Calculations on CoRu3 [Pm-3m] with PET-OMat-S (machine-learned potential) yield a ΔE_mix vs. Fm-3m Co and Fm-3m Ru of 74.52 meV/atom.